- a shorted capacitor of wurtzite Al0.67Sc0.33N (0001) between Mo(110) electrodes, 8 cation planes thick, ordered alloy with zigzag chains of the rarer cation, bcc Mo strained to fit the film, abrupt single-domain model, with 1/3 N added for each outermost cation at its top interface, polarized toward the top interface: PBEsol with a finer k-mesh on r²SCAN+rVV10 geometries (remark: the same calculation in HSE06 missed its lab check) electron barrier (interface that the polarization points away from) 0.82 eV, electron barrier (interface that the polarization points toward) 1.30 eV, hole barrier (interface that the polarization points away from) 2.05 eV, hole barrier (interface that the polarization points toward) 1.56 eV
- shorted metal-ferroelectric-metal structure of Pca2_1 HfO₂(001) with N-terminated TaN(111) as top and bottom electrodes, 8 cation planes thick, rock-salt TaN strained to fit the film, abrupt single-domain model, polarization counted from cubic fluorite: LDA on r²SCAN+rVV10 geometries (remark: the same calculation in HSE06 missed its lab check; an electrode reconstructed) electron barrier (interface that the polarization points away from) 1.30 eV, electron barrier (interface that the polarization points toward) 3.19 eV, hole barrier (interface that the polarization points toward) 1.22 eV
- short-circuited Rh(001)/KNbO₃(001)/Rh(001) capacitor with a tetragonal P4mm film, 16 cation planes thick, ending in NbO2 below and KO above, fcc Rh strained to fit the film, abrupt single-domain model, polarized toward the top interface: r²SCAN+rVV10 (remark: the same calculation in HSE06 missed its lab check; sensitive to the k-mesh; a band edge is near the Fermi level in r2SCAN+rVV10, so carriers may spill into the film) electron barrier (interface that the polarization points away from) 0.18 eV, electron barrier (interface that the polarization points toward) 0.05 eV, hole barrier (interface that the polarization points away from) 1.80 eV, hole barrier (interface that the polarization points toward) 1.94 eV
- a shorted capacitor of monoclinic (P21/c) ZrO2 (001) between O-ended RuO2(100) electrodes, 8 cation planes thick, clamped to the polar phase's lattice, twofold axis a along the polar phase's long axis, rutile RuO2 strained to fit the film, abrupt single-domain model: spin-polarized r²SCAN+rVV10 on geometries relaxed without spin (remark: the same calculation in HSE06 missed its lab check; an electrode reconstructed) electron barrier (mean of both interfaces) 2.52 eV, hole barrier (mean of both interfaces) 1.67 eV
- a shorted capacitor of polar (Pca21) Hf0.5Zr0.5O2 (111) between Ir(111) electrodes, 6 cation planes thick, ordered alloy, fcc Ir strained to fit the film, abrupt single-domain model, polarization counted from cubic fluorite, with 1 O removed for each outermost cation at its top interface, polarized away from the top interface: PBEsol on r²SCAN+rVV10 geometries (remark: the same calculation in HSE06 missed its lab check) electron barrier (interface that the polarization points away from) 1.39 eV, electron barrier (interface that the polarization points toward) 1.88 eV, hole barrier (interface that the polarization points away from) 2.62 eV, hole barrier (interface that the polarization points toward) 2.13 eV
- shorted metal-ferroelectric-metal structure of Pca2_1 Hf₀.₅Zr₀.₅O₂(001) with N-terminated TiN(111) as top and bottom electrodes, 8 cation planes thick, ordered alloy, rock-salt TiN strained to fit the film, abrupt single-domain model, polarization counted from cubic fluorite, with 1/2 O added and 1/2 H added for each outermost cation at its top interface, polarized away from the top interface: r²SCAN+rVV10 (remark: the same calculation in HSE06 missed its lab check; an electrode reconstructed) electron barrier (interface that the polarization points away from) 3.31 eV, electron barrier (interface that the polarization points toward) 4.38 eV, hole barrier (interface that the polarization points away from) 1.36 eV, hole barrier (interface that the polarization points toward) 0.28 eV
- Pca2_1 Hf₀.₅Zr₀.₅O₂(111) ferroelectric capacitor with Rh(111) electrodes under short-circuit boundary conditions, 6 cation planes thick, ordered alloy, fcc Rh strained to fit the film, abrupt single-domain model, polarization counted from cubic fluorite, with 1/2 H added for each outermost cation at its top interface, polarized toward the top interface: TASK on r²SCAN+rVV10 geometries (remark: the same calculation in HSE06 missed its lab check) electron barrier (interface that the polarization points away from) 2.46 eV, electron barrier (interface that the polarization points toward) 2.57 eV, hole barrier (interface that the polarization points away from) 2.86 eV, hole barrier (interface that the polarization points toward) 2.76 eV
- ferroelectric Pca2_1 HfO₂(111) film sandwiched between Ru(0001) electrodes under short-circuit conditions, 6 cation planes thick, hcp Ru strained to fit the film, abrupt single-domain model, polarization counted from cubic fluorite, with 1/2 O added and 1/2 H added for each outermost cation at its top interface, polarized toward the top interface: r²SCAN+rVV10 (remark: the same calculation in HSE06 missed its lab check) electron barrier (interface that the polarization points away from) 2.16 eV, electron barrier (interface that the polarization points toward) 2.39 eV, hole barrier (interface that the polarization points away from) 2.81 eV, hole barrier (interface that the polarization points toward) 2.58 eV
- a shorted capacitor of polar (Pca21) ZrO2 (111) between Ru(0001) electrodes, 6 cation planes thick, hcp Ru strained to fit the film, abrupt single-domain model, polarization counted from cubic fluorite, with 1/2 F added for each outermost cation at its top interface, polarized toward the top interface: HSE06 band edges on the r²SCAN+rVV10 line-up (remark: this method missed its lab check; rough, as the potential in the film isn't linear; the film became distorted at an interface) electron barrier (interface that the polarization points away from) 2.16 eV, electron barrier (interface that the polarization points toward) 2.37 eV, hole barrier (interface that the polarization points away from) 3.45 eV, hole barrier (interface that the polarization points toward) 3.23 eV
- Ta(110)/w-ZnO(0001)/Ta(110) capacitor in short circuit, 8 cation planes thick, bcc Ta strained to fit the film, single domain: r²SCAN+rVV10 (remark: the same calculation in HSE06 missed its lab check; an electrode reconstructed; an interface reacted; a band edge is near the Fermi level in r2SCAN+rVV10, so carriers may spill into the film) electron barrier (interface that the polarization points away from) -0.95 eV, electron barrier (interface that the polarization points toward) -0.32 eV, hole barrier (interface that the polarization points away from) 2.13 eV, hole barrier (interface that the polarization points toward) 1.50 eV
- a shorted capacitor of wurtzite Al0.75Y0.25N (0001) between Ni(111) electrodes, 8 cation planes thick, ordered alloy with zigzag chains of the rarer cation, fcc Ni strained to fit the film, abrupt single-domain model: PBEsol on r²SCAN+rVV10 geometries (remark: the same calculation in HSE06 missed its lab check) electron barrier (interface that the polarization points away from) 1.12 eV, electron barrier (interface that the polarization points toward) 1.50 eV, hole barrier (interface that the polarization points away from) 1.60 eV, hole barrier (interface that the polarization points toward) 1.22 eV
- ferroelectric Pca2_1 HfO₂(001) film sandwiched between W(110) electrodes under short-circuit conditions, 8 cation planes thick, bcc W strained to fit the film, abrupt single-domain model, polarization counted from cubic fluorite, with 1 O removed for each outermost cation at its top interface, polarized toward the top interface: PBEsol on r²SCAN+rVV10 geometries (remark: the same calculation in HSE06 missed its lab check) electron barrier (interface that the polarization points away from) 1.39 eV, electron barrier (interface that the polarization points toward) 0.59 eV, hole barrier (interface that the polarization points away from) 2.95 eV, hole barrier (interface that the polarization points toward) 3.74 eV
- shorted capacitor of wurtzite Al0.67Sc0.33N (0001) on Pt(111) and under Hf-ended HfN(111), 8 cation planes thick, ordered alloy with zigzag chains of the rarer cation, fcc Pt and rock-salt HfN strained to fit the film, abrupt single-domain model, polarized away from the top interface: spin-polarized r²SCAN+rVV10 on geometries relaxed without spin (remark: the same calculation in HSE06 missed its lab check) electron barrier (interface that the polarization points away from) 0.90 eV, electron barrier (interface that the polarization points toward) 2.26 eV, hole barrier (interface that the polarization points away from) 2.51 eV, hole barrier (interface that the polarization points toward) 1.14 eV
- shorted metal-ferroelectric-metal structure of Pca2_1 Hf₀.₅Zr₀.₅O₂(001) with O-terminated RuO₂(100) as top and bottom electrodes, 8 cation planes thick, ordered alloy, rutile RuO2 strained to fit the film, abrupt single-domain model, polarization counted from cubic fluorite, with 1 O removed for each outermost cation at its top interface, polarized toward the top interface: r²SCAN+rVV10 (remark: the same calculation in HSE06 missed its lab check; an electrode reconstructed) electron barrier (interface that the polarization points away from) 3.55 eV, electron barrier (interface that the polarization points toward) 2.36 eV, hole barrier (interface that the polarization points away from) 1.08 eV, hole barrier (interface that the polarization points toward) 2.26 eV
- a shorted capacitor of polar (Pca21) ZrO2 (001) between N-ended VN(111) electrodes, 8 cation planes thick, rock-salt VN strained to fit the film, abrupt single-domain model, polarization counted from cubic fluorite: PBEsol with a finer k-mesh on r²SCAN+rVV10 geometries (remark: the same calculation in HSE06 missed its lab check; the electrode is strained by up to 5.0%; an electrode reconstructed) electron barrier (interface that the polarization points toward) 2.48 eV, hole barrier (interface that the polarization points toward) 1.40 eV
- a shorted capacitor of polar (Pca21) Hf0.5Zr0.5O2 (001) between W(110) electrodes, 8 cation planes thick, ordered alloy, bcc W strained to fit the film, abrupt single-domain model, polarization counted from cubic fluorite, with Mg in place of all the outermost cations and 1 O removed for each outermost cation at its top interface, polarized toward the top interface: LDA on r²SCAN+rVV10 geometries (remark: the same calculation in HSE06 missed its lab check; the film became distorted at an interface) electron barrier (interface that the polarization points away from) 1.31 eV, electron barrier (interface that the polarization points toward) 1.96 eV, hole barrier (interface that the polarization points away from) 2.69 eV, hole barrier (interface that the polarization points toward) 2.04 eV